First-principles data

Task: estimate the GAM result for Ca3AlO [Pm-3m].
Answer: bulk elastic modulus 57 GPa

Q: What does TM give for a (0001)-oriented Pt7Au2 surface [P-31m] (20.6 Å film) (remark: doubtful: it includes the strain energy of another functional's geometry)?
A: The γ_surf is 2.00 J m-2.

Q: What does HSE06 give for a (001) slab of MnAl2Ge (about 8 Å thick (on the ordered crystal's own axes))?
A: The net magnetization is 0.66 Bohr magnetons per atom.

Task: estimate the GW (G₀W₀@PBE) result for cubic Li2S.
Answer: theoretical band gap 5.04 eV

Task: estimate the PBEsol result for a scandium substitutional on zirconium in ZrNbCu2Si4 [P4mm] (1 in 4).
Answer: near-Fermi-level density of states (DOS, window half-width ≈ 0.4 eV) 0.258 states/eV per atom

Q: What does PBEsol give for ZrNb3Ru [R3m]?
A: The near-Fermi-level density of states (DOS, window half-width ≈ 0.4 eV) is 0.840 states/eV per atom and the energy relative to the composition-weighted average of Zr4Ru and Nb4Ru in their R-3m forms is 62.15 meV/atom.

Task: estimate the r2SCAN result for a silicon substitutional on gallium in Sc2Ag3Ga2 [C2/m] (1 in 8).
Answer: near-Fermi-level density of states (DOS, window half-width ≈ 0.4 eV) 0.497 states/eV per atom

Q: What does TASK give for Ti5Te8 [C2/m]?
A: The near-Fermi-level density of states (DOS, window half-width ≈ 0.4 eV) is 0.702 states/eV per atom.

Task: estimate the r2SCAN result for the (111) surface of Cu3Si [Pm-3m] (10.4 Å film).
Answer: theoretical band gap 0.00 eV

Task: estimate the HISS result for a neutral gallium-on-calcium antisite defect in CaPtGa [P-6m2] (36-atom cell).
Answer: near-Fermi-level density of states (DOS, window half-width ≈ 0.4 eV) 0.411 states/eV per atom

Q: What does HSE06 give for a (11-20)-oriented BaSrCu2Si2 surface [P-3m1] (8.2 Å film)?
A: The WF is 3.08 eV.

Task: estimate the PBEsol result for AlB2N2P [I-4m2].
Answer: cell volume per atom 9.3 Å³/atom

Q: What does LDA give for a two-dimensional crystal of Zr2TiMoSe8 [C2/m] (1 layer) (remark: doubtful: it includes the strain energy of another functional's geometry)?
A: The enthalpy of formation is -0.95 eV per atom.

Task: estimate the PBEsol+DMFT result for the (100) surface of ScRhPtSn [I-4m2] (4.2 Å film).
Answer: largest long-lived d-shell local moment in the paramagnetic state 0.032 μB, largest equal-time local magnetic moment of any d shell 1.155 μB and quasiparticle mass enhancement 1.030

Q: What does BEEF-vdW give for the (100) surface of ScNb2Si2 [P4/mbm] (17.1 Å film)?
A: The WF is 4.10 eV.

Task: estimate the LDA result for a sulfur substitutional on phosphorus (next to 1 Al and 3 Ga) in Ga2AlBP4 [P3m1] (1 in 16) (remark: doubtful: it includes the strain energy of another functional's geometry).
Answer: ΔE_sub 0.02 eV

Q: What does PBEsol give for a tungsten substitutional on zinc in LiNbO3-type ZnTiO3 [R3c] (1 in 8) (remark: doubtful: two programs disagree under PBEsol)?
A: The largest atomic spin magnetic moment is 0.946 μB.

Q: What does r2SCAN+SOC give for Nb4AgAu11 [Cm] (far pair)?
A: The near-Fermi-level density of states (DOS, window half-width ≈ 0.4 eV) is 0.534 states/eV per atom.

Q: What does PBEsol give for a neutral aluminum vacancy defect in Y3IrAl3SnGe [P3] (27-atom cell, from the pure elements)?
A: The defect formation enthalpy ΔHf is 2.13 eV.

Q: What does HSE12 give for a (010)-oriented MnCu2Zn6 surface [C2/m] (7.6 Å film) (remark: not the ground state)?
A: The net magnetization is 0.45 Bohr magnetons per atom.

Task: estimate the LDA result for Ti3MnPd4 [P4/mmm].
Answer: theoretical band gap 0.00 eV

Q: What does r2SCAN+rVV10 give for a (110)-oriented TiNb2Cu surface [P4mm] (4.6 Å film)?
A: The γ_surf is 2.30 J m-2.

Task: estimate the LDA result for a (10-10)-oriented Mg2RhSi surface [P63/mmc] (7.2 Å film).
Answer: WF 3.97 eV

Task: estimate the BEEF-vdW result for a (001)-oriented MgTi4N5 surface [Immm] (22.4 Å film) (remark: doubtful: it includes the strain energy of another functional's geometry).
Answer: γ_surf 2.86 J m-2

Task: estimate the PBEsol result for a neutral germanium-on-zirconium antisite defect (site 1 of 2) in La2Zr2GeO9 [C2/m] (28-atom cell).
Answer: theoretical largest gap near EF 3.391 eV and theoretical E_LUMO − E_HOMO 3.391 eV

Task: estimate the HSE06 result for a beryllium substitutional on chromium in cubic Laves phase TiCr2 (1 in 16).
Answer: ΔE_sub -0.18 eV

Task: estimate the r2SCAN result for a (11-20)-oriented Nb4SnC2P surface [P-6m2] (4.9 Å film).
Answer: near-Fermi-level density of states (DOS, window half-width ≈ 0.2 eV) 0.557 states/eV per atom

Q: What does PBEsol give for MgHg2Te3 [Imm2]?
A: The cell volume per atom is 34.2 Å³/atom.

Q: What does HSE06 give for In3Sn [Pm-3m] (remark: doubtful: it includes the strain energy of another functional's geometry)?
A: The enthalpy of formation is 0.04 eV per atom.

Task: estimate the RS-DDH result for AgCuHgSiS4 [I-4].
Answer: theoretical largest gap near EF 1.348 eV and theoretical E_LUMO − E_HOMO 1.348 eV

Q: What does PET-OMAD-S (machine-learned potential) give for Cs2Cu2Cd2SeS3 [Cm]?
A: The cell volume per atom is 26.6 Å³/atom.

Q: What does PBEsol give for Cu substituting for Au in SrMgAu2Ge2 [C2/m] (1 in 8)?
A: The near-Fermi-level density of states (DOS, window half-width ≈ 0.4 eV) is 0.381 states/eV per atom.